Formula & Symmetry & System & Method & Result & observed \\
\hline
Nb3TaO8 & Cmmm & - & PET-OMat-S (machine-learned potential) & modulus of rigidity (Hill average) 96.22 GPa; E_Hill 254.1 GPa; Poisson's ratio (Voigt–Reuss–Hill average) 0.320; polycrystalline longitudinal sound velocity 7.400 km/s; aggregate shear-wave velocity VS 3.805 km/s; θD from elastic constants 550.5 K & - \\
CoAg & P-6m2 & - & EAM (force field) & modulus of rigidity (Hill average) 45.85 GPa; E_Hill 124.3 GPa; C11 226.0 GPa; C12 130.1 GPa; C13 95.93 GPa; C33 202.2 GPa & - \\
Nb2AuCuSi4 & P-4m2 & - & PET-MAD-S 1.6 (machine-learned potential) & modulus of rigidity (Hill average) 81.06 GPa; E_Hill 205.2 GPa; C11 244.2 GPa; C12 136.7 GPa; C13 86.41 GPa; C33 218.3 GPa & - \\
KIrMnAs2 & I-4m2 & - & PET-OMat-S (machine-learned potential) & modulus of rigidity (Hill average) 19.95 GPa; E_Hill 51.05 GPa; C11 72.04 GPa; C12 20.98 GPa; C13 30.43 GPa; C33 44.65 GPa & - \\
Ba₅OSe₄ & I4/mmm & - & SevenNet-l3i5 (machine-learned potential) & modulus of rigidity (Hill average) 18.25 GPa; E_Hill 46.82 GPa; C11 60.94 GPa; C12 30.27 GPa; C13 16.37 GPa; C33 75.63 GPa & - \\
InGaAl2O6 & Cm & - & MACE-MPA-0 (machine-learned potential) & modulus of rigidity (Hill average) 70.76 GPa; E_Hill 183.4 GPa; Poisson's ratio (Voigt–Reuss–Hill average) 0.296; polycrystalline longitudinal sound velocity 7.008 km/s; aggregate shear-wave velocity VS 3.772 km/s; θD from elastic constants 560.9 K & - \\
MnFe2Ni9 & P-3m1 & - & MEAM (force field) & modulus of rigidity (Hill average) 82.38 GPa; E_Hill 214.7 GPa; C11 303.9 GPa; C12 126.0 GPa; C13 113.1 GPa; C33 321.4 GPa & - \\
RuPtNi₂Al₈ & C2 & - & PET-OMat-S (machine-learned potential) & modulus of rigidity (Hill average) 46.29 GPa; E_Hill 118.3 GPa & - \\
In₂S₃ & R3̄m & in the unit cell of Sb₂S₃ & SevenNet-l3i5+D3(BJ) (machine-learned potential) & modulus of rigidity (Hill average) 14.55 GPa; E_Hill 37.64 GPa; C11 84.96 GPa; C12 40.64 GPa; C13 10.62 GPa; C33 29.84 GPa & - \\
Ga₅AlN₆ & R3 & - & MACE-MPA-0 (machine-learned potential) & modulus of rigidity (Hill average) 102.6 GPa; E_Hill 253.3 GPa; C11 312.7 GPa; C12 105.7 GPa; C13 59.68 GPa; C33 351.5 GPa & - \\
Mo₃TlN & Pm3̄m & in the unit cell of Ti₃TlN & PET-OMat-S (machine-learned potential) & modulus of rigidity (Hill average) 97.47 GPa; E_Hill 252.8 GPa; C11 377.6 GPa; C12 122.6 GPa; C44 81.34 GPa; Poisson's ratio (Voigt–Reuss–Hill average) 0.297 & - \\
HfTa₂N₃ & P2/m & - & PET-OMat-S (machine-learned potential) & modulus of rigidity (Hill average) 80.17 GPa; E_Hill 219.8 GPa; Poisson's ratio (Voigt–Reuss–Hill average) 0.371; polycrystalline longitudinal sound velocity 5.174 km/s; aggregate shear-wave velocity VS 2.346 km/s; θD from elastic constants 353.4 K & - \\
BeCd₂Te₃ & P3m1 & - & PET-OMat-S (machine-learned potential) & modulus of rigidity (Hill average) 15.93 GPa; E_Hill 42.04 GPa; C11 57.54 GPa; C12 25.92 GPa; C13 26.56 GPa; C33 80.55 GPa & - \\
zincblende ZnSe & - & - & PBEsol+D3(BJ) & modulus of rigidity (Hill average) 22.78 GPa; E_Hill 61.72 GPa; C11 88.71 GPa; C44 32.54 GPa; aggregate shear-wave velocity VS 2.033 km/s & shear modulus = 29.1 GPa, Young's modulus = 71 GPa (298 K, Irtran 4), C11 = 90.09 GPa (single crystal, 298 K), C44 = 44.05 GPa (cubic, single crystal, 298 K, constant E), transverse speed of sound = 2.46 km/s \\
Si-XII & - & - & GFN1-xTB (tight binding) & modulus of rigidity (Hill average) 43.66 GPa; E_Hill 109.0 GPa; C11 139.9 GPa; C12 43.35 GPa; C13 46.28 GPa; C33 103.4 GPa & Si (Fd-3m): shear modulus = 63.7 GPa (300 K, sqrt(C44(C11-C12)/2) from single-crystal constants); Si (diamond cubic, Fd-3m): Young's modulus = 179 GPa (298 K) \\
NbCoCu & Imma & - & PET-OMat-S (machine-learned potential) & modulus of rigidity (Hill average) 76.25 GPa; E_Hill 200.3 GPa; Poisson's ratio (Voigt–Reuss–Hill average) 0.314; polycrystalline longitudinal sound velocity 5.596 km/s; aggregate shear-wave velocity VS 2.917 km/s; θD from elastic constants 410.1 K & - \\